glassy La$_{2}$Hf$_{2}$O$_{7}$, reaction Hf-O + HF → Hf-F + H-O of one molecule with one Hf-O bond, at one 2.27 Å bond chosen for a low-energy saddle point, where the Hf under attack has 6 O neighbours and the leaving O has 2 Hf and 2 La, its other bonds lying at 90°, 97° and 171° to this one by PBE0-D3(BJ) on r2SCAN+rVV10 geometries (remark: the same calculation in r2SCAN+rVV10 missed its lab check on reaction energies; a learned potential made the glass; other bonds change too; the search is unsure in glasses with a metal; the molecule falls apart with no barrier; the attacked bond doesn't fully break) → reaction energy (from the free gas and the empty glass, negative if favourable) -1.53 eV
reaction SiN(CH3)2* + H* → HN(CH3)2* + Si* on Si-terminated ZrSi2(021) (axes c < a < b) by r2SCAN+rVV10//rev-vdW-DF2 (remark: not checked against measurements) → reaction energy (each species adsorbed separately) 0.56 eV
Ge(111) with one H on each top Ge atom, etch step (*Ge)GeHCl2 + H(g) → *Ge• + GeH2Cl2(g) (H• breaking the last Ge-Ge back bond), A = 1.25 nm² per surface cell by HSE06-D3(BJ)//r2SCAN+rVV10 (remark: not checked against measurements; its electronic state is in doubt) → reaction energy (from the separated reactants to the separated products) -0.32 eV
monoclinic HfO$_{2}$($\bar{1}$11) bearing 2.3 terminal OH and 2.3 bridging OH per nm² (hydroxylated), reaction O-H* + O-SiH(NMe2)2* → (O)2SiH(NMe2)* + HNMe2 (later ligand exchange; following O-H* + SiH(NMe2)3 → O-SiH(NMe2)2* + HNMe2; the grafted Si is bonded to one O of the surface), lateral cell size 1.31 nm² by HSE06-D3(BJ)//r2SCAN+rVV10 (remark: not checked against measurements; other bonds change too) → reaction energy (to the separated products) 0.64 eV
regular-density glassy SiO$_{2}$ (structure created by bond switching), reaction Si-O + HCl → Si-Cl + H-O of one molecule with one Si-O bond, one bond chosen as representative, 1.62 Å long, coordination 4 O at the attacked Si and 2 Si at the leaving O, angle at that O 127° by PBE0-D3(BJ) on r2SCAN+rVV10 geometries (remark: the same calculation in r2SCAN+rVV10 missed its lab check on reaction energies; the glass is a bond-switching model) → reaction energy (from the free gas and the empty glass, negative if favourable) 1.12 eV
Si(110), with one H on each top Si atom, etch step (*Si)(*SiH)Si(OH)2 + H2O(g) + NH3(g) → (*Si)Si(OH)3 + *SiH2 + NH3(g) (H2O breaking the Si-Si chain bond, with NH3 as the proton's relay; once the site has reacted with 1 H2O), 1.25 nm² cell by HSE06-D3(BJ)//r2SCAN+rVV10 with a ωB97M-V cluster correction (remark: not checked against measurements; other bonds change too) → reaction energy (from the separated reactants to the separated products) -0.50 eV, reaction energy (from the separated reactants to the adsorbed products, before desorption) -0.59 eV, desorption energy of the gaseous product 0.10 eV
HfSi(210) surface reaction SiH$_{2}$F* → SiHF* + H* (Si-terminated slab, cell edges b < c < a) by optB88-vdW//rev-vdW-DF2 (remark: not checked against measurements) → reaction energy (each species adsorbed separately) 0.07 eV
the reaction H2* + O* → OH* + H* on Si-terminated Mo5Si3(110) by optB88-vdW//rev-vdW-DF2 (remark: not checked against measurements) → reaction energy (each species adsorbed separately) -0.24 eV
β-Si$_{3}$N$_{4}$(0001) passivated by 6.0 NH$_{2}$ and 6.0 NH per nm², etch step (*N)Si(OH)3 + H2O(g) + NH3(g) → *NH + NH3(g) + Si(OH)4(g) (H2O breaking the last Si-N back bond, with NH3 as the proton's relay; once the site has reacted with 2 H2O), A = 1.50 nm² per surface cell by ωB97M-V//r2SCAN+rVV10 (remark: not checked against measurements) → reaction energy (from the separated reactants to the separated products) -0.08 eV
SiH$_{2}$I$_{2}$* → SiH$_{2}$I* + I* over Si-terminated NiSi$_{2}$(111) in the presence of 5.2 CH$_{2}$CHCH$_{2}$ per nm², lateral cell area: 1.15 nm² by optB88-vdW//rev-vdW-DF2 (remark: not checked against measurements; the surface itself rearranges; the layer has a lower arrangement that the search missed; the search may have missed a lower arrangement of the layer) → reaction energy (each species adsorbed separately) -0.03 eV
the reaction HCO* → CO* + H* on Si/Ti-terminated Ti5Si3(0001) by optB88-vdW//rev-vdW-DF2 (remark: not checked against measurements; the program warned about an electronic state) → reaction energy (each species adsorbed separately) -0.53 eV
Ru(10$\bar{1}$0) with its terrace covered by 1.1 F per nm², etch step *Ru + *F → RuF(g) (the Ru is an adatom, and takes F from the terrace), A = 0.92 nm² per surface cell by r2SCAN+rVV10 (remark: not checked against measurements; r2SCAN+rVV10's magnetism here may be an artefact; the open-shell product is less sure) → reaction energy (to the separated products) 5.94 eV, desorption energy of the gaseous product 5.89 eV, desorption energy of the gaseous product (from its lowest adsorbed form found) 6.24 eV
reaction Al(CH3)3* → Al(CH3)2* + CH3* on Al/Ni-terminated NiAl(110) precovered with 3.0 (EtCp) per nm², lateral cell area: 1.64 nm² by rev-vdW-DF2 (remark: this method puts whole depositions too far uphill; it may split as it lands) → reaction energy (each species adsorbed separately) 0.65 eV
the reaction Hhfac* → hfac* + H* on Ir(100), Hhfac: hexafluoroacetylacetone (enol), hfac: hexafluoroacetylacetonate by RPBE//rev-vdW-DF2 (remark: not checked against measurements) → reaction energy (each species adsorbed separately) -0.18 eV
elementary step Hf(N(CH$_{3}$)$_{2}$)3(NH)* → Hf(N(CH$_{3}$)$_{2}$)3* + NH* on the Hf/N-terminated HfN(100) surface by optB88-vdW//rev-vdW-DF2 (remark: this method puts whole depositions too far uphill) → reaction energy (each species adsorbed separately) 1.84 eV
the reaction Ti(CH3)2* + H* → Ti(CH3)* + CH4* on Si/Ti-terminated C54-TiSi2(131) (axes a < b < c) by optB88-vdW//rev-vdW-DF2 (remark: this method puts whole depositions too far uphill) → reaction energy (each species adsorbed separately) 0.55 eV
glassy SrTiO$_{3}$, reaction Ti-O + HCl → Ti-Cl + H-O of one molecule with one Ti-O bond, for one 1.8 Å Ti–O bond chosen for a low-energy transition state, attacked Ti bonded to 5 O, leaving O bonded to 2 Ti and 1 Sr at 95° and 143° to that bond by r2SCAN+rVV10 (remark: this method missed its lab check on reaction energies; a learned potential made the glass; other bonds change too; the search is unsure in glasses with a metal; the molecule falls apart with no barrier; the attacked bond doesn't fully break) → reaction energy (from the free gas and the empty glass, negative if favourable) -1.37 eV
the reaction AlH2F* → AlHF* + H* on Al/Ru-terminated RuAl(110) by RPBE//rev-vdW-DF2 (remark: this method puts whole depositions too far uphill) → reaction energy (each species adsorbed separately) 0.07 eV
methylated silica glass (SiCOH) with equal numbers of methyl groups and Si atoms (simulation cell Si$_{22}$C$_{22}$O$_{33}$H$_{66}$), reaction Si-CH3 + CH3OH → Si-OCH3 + CH4 of one molecule with one Si-CH3 bond, single typical site: bond length 1.86 Å, Si under attack with 2 O and 2 C neighbors, departing C with 3 H and 1 Si neighbors and angles to the bond of 110°, 111° and 112° by r2SCAN on r2SCAN+rVV10 geometries (remark: the same calculation in r2SCAN+rVV10 missed its lab check on reaction energies; the glass is a bond-switching model) → reaction energy (from the free gas and the empty glass, with the by-product removed to the gas, negative if favourable) -1.25 eV
α-AlF$_{3}$(01$\bar{1}$2), five-coordinated site, ligand transfer F* + SiBr4 → Br* + SiFBr3, which hands Br to a top Al atom (originally bonded to 5 F), A = 1.92 nm² per surface cell by HSE06-D3(BJ)//r2SCAN+rVV10 (remark: not checked against measurements; the ligand ends on another atom) → reaction energy (from the separated reactants to the separated products) -0.17 eV, desorption energy of the gaseous product 0.26 eV
CH$_{3}$CH$_{2}$CH$_{2}$C* → CH$_{3}$CH$_{2}$CHC* + H* on Co/Si-terminated CoSi$_{2}$(110) by rev-vdW-DF2 (remark: not checked against measurements) → reaction energy (each species adsorbed separately) 0.40 eV
(110) surface of GaAs capped with one OH on each top-layer Ga and one H on each top-layer As, etch step *AsH + HCl(g) → Cl (on 1 Ga) + *AsH-H (HCl splitting its H-Cl bond), A = 1.35 nm² per surface cell by RPBE//r2SCAN+rVV10 (remark: not checked against measurements; the surface is metastable, as it has a lower form) → reaction energy (from the separated reactants to the product) 0.80 eV
the reaction PtO(CH2CHCH2)* → PtO* + CH2CHCH2* on Pt(111) by RPBE//rev-vdW-DF2 (remark: this method puts whole depositions too far uphill) → reaction energy (each species adsorbed separately) -0.35 eV
the reaction NH2NH* → NHNH* + H* on Rh(100) by r2SCAN+rVV10//rev-vdW-DF2 (remark: not checked against measurements) → reaction energy (each species adsorbed separately) -0.84 eV